[r2SCAN+rVV10] ZnHfN₂ (P3m1, no. 156): ρ = 9.44 g/cm³, decomposition energy (negative if stable) = -66 meV atom⁻¹, atomisation energy per atom = 5.72 eV atom⁻¹
[r²SCAN] LaPr₃Ga₄O₁₂ (Pm, no. 6): ρ = 7.31 g/cm³, decomposition energy (negative if stable) = 1 meV atom⁻¹
[rev-vdW-DF2] silicon monosulfide (Cmc2₁, no. 36): ρ = 2.26 g/cm³, decomposition energy (negative if stable) = 62 meV atom⁻¹ [measured: SiS (phase not stated): density 1.853 g/cm³ (288 K)]
[vdW-DF-cx] AsTeSe₄ (C2/m, no. 12): ρ = 5.91 g/cm³, decomposition energy (negative if stable) = 49 meV atom⁻¹, Fermi-level density of states = 0.41 per eV per atom